First-principles data

We ran DFT-HSE06 on TlIn4Cl5 (I4/m) and found that its calculated band gap E$_g$ is 1.98 eV.
When orthorhombic CdCu$_2$GeS$_2$Se$_2$ (Fmm2) is calculated with DFT-HSE06, the calculated band gap E$_g$ is 1.22 eV.
We ran DFT-r2SCAN on orthorhombic Br$_2$NaO$_4$Sb$_3$ (Amm2) and found that its calculated band gap E$_g$ is 1.97 eV.
When monoclinic Cu$_2$O$_6$TeTl$_2$ (C2/m) is calculated with DFT-HSE06, the calculated band gap E$_g$ is 2.25 eV.
We ran DFT-HSE06 on CsPtNpO6 (Imma) and found that its calculated band gap E$_g$ is 0.00 eV.
We ran DFT-r2SCAN on orthorhombic ordered Ba$_{0.5}$Sr$_{0.5}$Mg$_5$ (Pmmm) and found that its calculated band gap E$_g$ is 0.00 eV.
When monoclinic potassium sodium lanthanum chloride (KNaLaCl$_5$) (C2/c) is calculated with DFT-HSE06, the calculated band gap E$_g$ is 6.13 eV.
We ran DFT-r2SCAN on orthorhombic tantalum iron silicide (TaFeSi$_2$) (Immm) and found that its calculated band gap E$_g$ is 0.00 eV.
When Sr2InRuO6 (C2/m) is calculated with DFT-HSE06, the calculated band gap E$_g$ is 2.59 eV.
We ran DFT-HSE06 on orthorhombic H$_6$N$_2$NiO$_6$V$_2$ (Pnma) and found that its calculated band gap E$_g$ is 3.04 eV.
We ran DFT-r2SCAN on LaNi4Al (P-6m2) and found that its calculated band gap E$_g$ is 0.00 eV.
When tetragonal Pd-Cu-Ag compound Pd$_4$Cu$_5$Ag (P4/mmm) is calculated with DFT-r2SCAN, the calculated band gap E$_g$ is 0.00 eV.
When monoclinic potassium calcium cobalt chloride (KCaCoCl$_5$) (C2/c) is calculated with DFT-HSE06, the calculated band gap E$_g$ is 4.83 eV.
We ran DFT-r2SCAN on orthorhombic Sc-Hf-In compound Sc$_5$HfIn$_2$ (Pbam) and found that its calculated band gap E$_g$ is 0.00 eV.
When Mn3FeO8 (P63mc) is calculated with r2SCAN+U, the calculated band gap E$_g$ is 0.63 eV.
When trigonal cesium silver scandium chloride (Cs$_3$Ag$_2$ScCl$_8$) (P$\bar{3}$m1) is calculated with DFT-HSE06, the calculated band gap E$_g$ is 4.64 eV.
When Nd2(CN2)S2 (C2/m) is calculated with DFT-r2SCAN (remark: 4f levels left out), the calculated band gap E$_g$ is 3.11 eV.
When monoclinic NpO$_8$S$_2$Tl (C2/m) is calculated with DFT-HSE06, the calculated band gap E$_g$ is 3.86 eV.
When orthorhombic Sr-Mg-Ag compound SrMg$_5$Ag$_2$ (Immm) is calculated with DFT-r2SCAN, the calculated band gap E$_g$ is 0.00 eV.
We ran DFT-HSE06 on trigonal B$_2$O$_6$PmRb$_3$ (P$\bar{3}$m1) (remark: 4f levels left out) and found that its calculated band gap E$_g$ is 4.37 eV.
When tetragonal RbIO$_4$ (rubidium periodate) (I4$_1$/a) is calculated with DFT-HSE06, the calculated band gap E$_g$ is 4.57 eV.
When rhombohedral Y-Ni-Pt compound Y$_3$Ni$_8$Pt (R3m) is calculated with DFT-r2SCAN, the calculated band gap E$_g$ is 0.00 eV.
When Cs2Pd(N3)4 (P21/c) is calculated with DFT-HSE06, the calculated band gap E$_g$ is 3.00 eV.
When rhombohedral Cl6 K1 Na2 Ru1 (R3) is calculated with DFT-HSE06, the calculated band gap E$_g$ is 2.19 eV.